First-principles data

Co₂FeNPd (P4/mmm) by HSE06 → ΔH_f -0.27 eV per atom
AsSe (R-3m) by rVV10 → electronic DOS in a window of about ±0.4 eV centered on the Fermi energy 0.649 states/eV per atom, max. Γ phonon freq. (computed cell) 161.1 cm^-1
CoIrRu₂Sc₂ (C2/m) by HSE06 → magnetic moment 0.33 μB per atom
Al₃As₅Sb₂ (I-4m2), at 3 GPa by MACE-MPA-0 (machine-learned potential) → mean atomic volume 25.6 A^3/atom
wurtzite MgTe (P6₃mc) by DD-r2SCANH → theoretical bandgap 4.01 eV; vs measured: band gap = 3.49 eV (β, wurtzite, direct)
FrLuTe₂ (P6₃/mmc) by HSE06 → theoretical smallest direct gap 2.378 eV, harmonic mean of the directional hole effective masses 0.401 m_e
Al3NPAs (Imm2) by LDA (remark: doubtful) → harmonic mean of the directional hole effective masses 0.328 m_e
C₂CdNiO₆ (R-3), -1% biaxial strain in the (0001) plane by GGA-PBEsol → max. atomic spin moment m_s 1.590 μB, strain energy per atom 1.477 meV atom⁻¹, average of the two in-plane principal stresses (tension taken as positive) -2.367 GPa
Al3Ga2PAs4 (Imm2), at 2 GPa by GGA-PBEsol → wavenumber of the lowest-lying optical phonon at the Brillouin zone centre (negative if imaginary) 64.51 cm^-1
BrCl₅In₂Mg₂ (I4/mmm) by r²SCAN → relative permittivity ε_r (electronic contribution, averaged over directions) 3.901, directionally averaged long-wavelength refractive index 1.975, linear birefringence (e-ray index minus o-ray index) -0.039
Al₄In₃P₇ (R3m), on the lattice of In3Al4As7 by HSE06 → theoretical bandgap 1.85 eV
As₂BaTi (P6₃/mmc), on the lattice of BaHfAs2 by PET-OMat-S (machine-learned potential) → wavenumber of the lowest-lying optical phonon at the Brillouin zone centre (negative if imaginary) 53.83 cm^-1